Zr2CuP2 in P63/mmc | optB88-vdW | calculated band gap: 0.00 eV
Co2Cu2NiAg in Cm, m/n superlattice, m = 2, n = 2 | GGA-PBEsol | volume: 11.8 Å³/atom
Rh2AlGa in P-3m1, m/n superlattice, m = 3, n = 3 | GGA-PBEsol | density of states within about 0.4 eV of the Fermi level: 0.407 states/eV per atom
Mo6MgCd in Pm-3, m/n superlattice, m = 1, n = 1 | PET-OMat-S (machine-learned potential) | formation energy: 0.36 eV/atom
IrGe in Pnma | optB86b-vdW (remark: doubtful) | refractive index at 589 nm: 3.399
WCr2 in Fd-3m | r²SCAN | volume: 12.8 Å³/atom
Ti2Mn in I4/mmm | AM05 (remark: doubtful: it includes the strain energy of another functional's geometry) | formation energy: -0.17 eV/atom
Pd4CoNi in P4/nmm | PET-OMat-S (machine-learned potential) | volume: 13.9 Å³/atom
Pd2AlCu in Pmma, m/n superlattice, m = 2, n = 2 | SevenNet-0 (machine-learned potential) | volume: 14.0 Å³/atom
PbZnSeTe, atomically thin sheet, 2L, θ = 180°, Se atop Te | rVV10 | calculated smallest direct gap: 0.892 eV
Ti2Co2SiGe in P21/m, m/n superlattice, m = 2, n = 2 | PET-OMat-S (machine-learned potential) | formation energy: -0.72 eV/atom
Ta2Pd in I4/mcm | r²SCAN | reflectance at 589 nm: 60.87 % | refractive index at 589 nm: 3.178 | refractive index at 193 nm: 1.568 | extinction coefficient at 193 nm: 2.019